DFT results

formula	system	functional	remark	switching barrier [meV per 8-atom cell]
an NbOI2-type monolayer of NbOBr2	at +2% strain along the metal-oxygen chain axis with the other axis held, uniform polarization reversal at fixed lattice	r2SCAN+rVV10	not checked against measurements	76.07